Calculated properties

Compound  System  Method  Remark  Result
otherwise clean GaAs(001) surface in its c(4×4)α reconstruction  reaction AsH3(g) + Cl* → AsH2* + HCl(g) (exchange with a surface group; the molecule's H atom bonds to the surface group's Cl atom, and the rest of the molecule stays on the surface) at a surface Ga atom, a neighbouring As bears H, the dimer is the middle one of its block, 1.28 nm² cell  r²SCAN+rVV10  -  zero-point correction to the activation barrier (from the adsorbed state) -0.11 eV; zero-point correction to the transition-state energy (relative to the separated reactants) -0.05 eV; zero-point correction to the adsorption energy before reaction 0.06 eV; zero-point correction to the reaction energy (from the separated reactants to the separated products) -0.02 eV
otherwise H-covered GaN(0001)  reaction SiH4(g) + NH2* → NH(SiH3)* + H2(g) (exchange with a surface group; the two bonds swap partners) at a surface Ga atom, H on three top atoms in four, a neighbouring Ga bears H, 1.05 nm² cell  rev-vdW-DF2//r²SCAN+rVV10  not checked against measurements; a higher saddle may lie on the way; the saddle covers only a later part of the step; the saddle covers only part of the step; the surface rearranged as it relaxed  reverse barrier (from the adsorbed products) 0.34 eV